DFT results

## MgAl2Se4 in R-3m
r2SCAN+rVV10 results
calculated density: 3.91 g/cc
energy above the convex hull of competing phases: 21 meV/atom
cohesive energy: 4.00 eV atom⁻¹

## WSe2, doped with 10^20.7 cm⁻³ Nb, grown at 1100 °C with anion share 0.7 and 10^−2.5 bar of hydrogen
Our DFT code (r2SCAN) results
log10 of the hole concentration in cm⁻³: 20.70
decimal logarithm of the compensation charge density in cm⁻³: 15.24
supersaturation Δμ: -0.265 eV

## SnSe grown at 700 °C (anion share 1) with Na at a doping level of 10^19.92 cm⁻³
VASP (PBEsol with hybrid band edges) results
log10 of the hole concentration in cm⁻³: 19.99
decimal logarithm of the compensation charge density in cm⁻³: 16.33
supersaturation Δμ: -0.229 eV

## CdTe grown at 1000 °C (anion share 0.2) with P at a doping level of 10^18.3 cm⁻³
HSE (33% exact exchange) defect energies in mass action results
log10 of the hole concentration in cm⁻³: 18.03
supersaturation Δμ: -0.329 eV

## Cr(III) impurity center in a Cs2NaInCl6 host
Our DFT code and PySCF (periodic CASCI) results
²E energy: 1.686 eV
E_abs(⁴A_2 → ⁴T_2): 1.395 eV
emission transition energy: 1.030 eV

## BaZrF6 in R-3, element: F, temperature: 800, vacancies: 0
PET-MAD, by classical dynamics results
remark: an upper limit
log₁₀ of the fluorine tracer diffusion coefficient D* (or its upper limit) in the pristine crystal at 800 K, from MD with a universal interatomic potential: -8.23 cm²/s
universal-MLIP MD log₁₀(σ) for F ion conduction in the defect-free lattice at T = 800 K (value or upper bound): -3.31 S/cm

## BaCN2 in Pa-3
r2SCAN+rVV10 results
volume per atom: 18.5 Å³ per atom

## Cu with 0.15% Hf, 60 nm grains and Σ5(100) twist boundaries
PBE activation and segregation energies in a Korhonen-type stress, solute and void model results
log₁₀ of the time to failure in hours: 3.01